First-principles data

formula & symmetry & method & transverse wave speed cT in a polycrystalline solid [km/s] & Debye temperature from elastic wave velocities [K] \\
\hline
manganese aluminum gallium boride Mn6Al2GaB6 & C2/m, No. 12 & SevenNet-l3i5 (machine-learned potential) & 3.909 & 622.8 \\